Simulation summary

formula	system	theory	remark	E_ads per adsorbate at 0.8 nm⁻² (average, negative = bound) [eV]	E_ads per adsorbate at 8.3 nm⁻² (average, negative = bound) [eV]	E_ads per adsorbate at 10.8 nm⁻² (average, negative = bound) [eV]	E_ads per adsorbate at 11.6 nm⁻² (average, negative = bound) [eV]	E_ads per adsorbate at 12.4 nm⁻² (average, negative = bound) [eV]
an adlayer of AlF on Al-terminated Ni2Al3(10-11)	1.21 nm² cell	optB88-vdW//rev-vdW-DF2	not checked against measurements	-2.00	-1.97	-1.89	-1.85	-1.77